Computed values

| compound | symmetry | case | functional | remark | result |
|---|---|---|---|---|---|
| La2Cu3Ga4Al | P-4m2 | neutral Cu vacancy (4-fold site), 30-atom cell | MVS | - | N(E) within ~0.4 eV of E$_{F}$ 0.434 states/eV per atom |
| Heusler VNi$_{2}$Al | - | Zn substitutional on Al (Zn$_{\mathrm{Al}}$), 1 in 8 | r2SCAN+SOC | - | ΔE$_{sub}$ 0.88 eV |
| Sn5Ge5Si6 | P3m1 | - | HSE06 | - | calculated largest spacing between adjacent energy levels near the Fermi level 0.273 eV; calculated HOMO-LUMO gap 0.273 eV |
| monoclinic MgAl$_{2}$Se$_{2}$Te$_{2}$ | C2 | - | PBEsol | - | G$_{Hill}$ 16.91 GPa; VRH-averaged elastic modulus E 43.27 GPa; highest zone-center phonon frequency of the computed cell 356.3 cm^-1; Poisson's ratio (Hill) 0.279; longitudinal sound speed in the polycrystalline material 3.664 km s⁻¹; transverse sound velocity v$_{t}$ of the polycrystalline aggregate 2.029 km s⁻¹ |
| tetragonal YScZr$_{6}$Cu$_{4}$ | I4mm | - | PBEsol | - | bulk modulus B$_{0}$ 101 GPa |
| hexagonal Ba$_{6}$GaBi$_{2}$ | P-62m | - | LDA | doubtful: it includes the strain energy of another functional's geometry | formation energy from the elements -0.70 eV atom⁻¹ |
| monoclinic HfNb$_{2}$Ti$_{3}$C$_{6}$ | C2/m | neutral Ti on the Nb site (Ti$_{\mathrm{Nb}}$), 36-atom cell, from the pure elements | r2SCAN | - | E$_{f}$ -0.57 eV |
| HfTiInN | P-3m1 | (10-10) surface, 8.2 Å film | HSE12 | - | calculated E$_{g}$ 0.00 eV |
| (100)-oriented orthorhombic CdHgSSe surface | Pmn2$_{1}$ | 10.6 Å film | HISS | - | E$_{vac}$ − E$_{VBM}$ 6.54 eV |
| tetragonal Ta$_{2}$MoZn$_{2}$ | P4/mbm | - | PET-OMAD-S (machine-learned potential) | - | G$_{Hill}$ 73.94 GPa; VRH-averaged elastic modulus E 197.4 GPa; elastic stiffness coefficient c$_{11}$ 251.7 GPa; elastic stiffness coefficient c$_{12}$ 185.9 GPa; elastic stiffness coefficient c$_{13}$ 161.7 GPa; elastic stiffness coefficient c$_{33}$ 268.5 GPa |
| Ta3Nb2Au | P4/mmm | neutral Au vacancy, 24-atom cell | PBEsol | - | N(E) within ~0.4 eV of E$_{F}$ 0.986 states/eV per atom |
| (11-20)-oriented hexagonal HgP$_{2}$ surface | P6$_{3}$/mmc | 4.9 Å film | HSE06 | doubtful: this k-mesh is coarse for a metal | EA 3.54 eV |
| BaCuPS4 | I-4 | - | PBEsol | - | bulk modulus B$_{0}$ 36 GPa |
| hexagonal BaAu$_{2}$Sn | P6$_{3}$/mmc | In substitutional on Sn (In$_{\mathrm{Sn}}$), 1 in 8 | r2SCAN+SOC | doubtful: it includes the strain energy of another functional's geometry | ΔE$_{sub}$ -0.15 eV |
| orthorhombic TlHgAsS$_{3}$ | Cmce | Ag substitutional on Hg (Ag$_{\mathrm{Hg}}$), 1 in 4 | PBEsol | - | calculated largest spacing between adjacent energy levels near the Fermi level 0.975 eV; calculated HOMO-LUMO gap 0.000 eV |
| monoclinic Ti$_{4}$Ge$_{2}$AlPb | P2/m | - | r2SCAN | - | N(E) within ~0.4 eV of E$_{F}$ 0.537 states/eV per atom |
| orthorhombic TaMn$_{2}$Co$_{3}$ | Cmmm | - | r2SCAN | - | formation energy from the elements -0.27 eV atom⁻¹ |
| Sc2RhZn | P4/mmm | - | PET-OMat-S (machine-learned potential) | - | bulk modulus B$_{0}$ 98 GPa |
| (11-20)-oriented trigonal InAl$_{3}$As$_{3}$Sb surface | P3m1 | 10.4 Å film | HSE06 | - | EA 3.71 eV |
| (10-11)-oriented hexagonal TaCo$_{6}$Si$_{6}$ surface | P6/mmm | 10.9 Å film | r2SCAN+rVV10 | - | calculated E$_{g}$ 0.00 eV |
| tetragonal NbRhPtZn | I-4m2 | - | WC | - | N(E) within ~0.4 eV of E$_{F}$ 0.507 states/eV per atom |
| tetragonal SnGe$_{6}$Si | I-4 | - | vdW-DF3-opt1 | doubtful: it includes the strain energy of another functional's geometry | formation energy from the elements 0.03 eV atom⁻¹ |
| hexagonal BaCuAs | P6$_{3}$/mmc | neutral As on the Cu site (As$_{\mathrm{Cu}}$), 24-atom cell | r2SCAN | - | N(E) within ~0.4 eV of E$_{F}$ 0.162 states/eV per atom |
| rhombohedral Hg$_{2}$NiTeO$_{6}$ | R-3 | neutral Te on the Hg site (Te$_{\mathrm{Hg}}$), 40-atom cell, from the pure elements | r2SCAN | not the ground state | E$_{f}$ 0.52 eV |